Q: What does PBEsol on HSE06 geometries give for a $\mathrm{W_{Si}}$ center in 4H-silicon carbide [#186] (4H polytype, charge 0, spin 1, on the quasi-cubic site of Si, about C3v symmetry, nucleus: W with 4 C at 2.02 to 2.07 Å, part of the defect and with the most spin) (remark: transition-metal guests' couplings missed their lab check; much of the isotropic part may be the PAW potential's error; the PAW potential made test molecules' isotropic parts too large; the orbital term is left out, and may be large; the isotropic part lacks core polarization)?
A: The tungsten-183 isotropic HFCC is -56.9 MHz.

Task: estimate the PBEsol on HSE06 geometries result for interstitial W in monoclinic HfO2 [P21/c] (charge -1, spin 1/2, about C1 symmetry, nucleus: W with 5 O at 2.11 to 2.28 Å and 2 Hf at 2.55 to 2.58 Å, part of the defect and with the most spin) (remark: transition-metal guests' couplings missed their lab check; much of the isotropic part may be the PAW potential's error; the PAW potential made test molecules' isotropic parts too large; the orbital term is left out, and may be large; the isotropic part lacks core polarization).
Answer: tungsten-183 isotropic HFCC 1.64 MHz

Task: estimate the PBEsol on HSE06 geometries result for $\mathrm{Va_{In}}$–$\mathrm{W_{In}}$ in IGZO (InGaZnO$_{4}$) [#10] (Ga and Zn ordered in rows, charge +2, spin 1, on the In site with 6 O at a mean 2.19 Å and the In site with 6 O at a mean 2.19 Å, about C2 symmetry, nucleus: W with 6 O at 1.80 to 2.07 Å, part of the defect, 5.2 Å from the atom with the most spin) (remark: transition-metal guests' couplings missed their lab check; the PAW potential made test molecules' isotropic parts too large; the isotropic part lacks core polarization).
Answer: tungsten-183 isotropic HFCC -0.03 MHz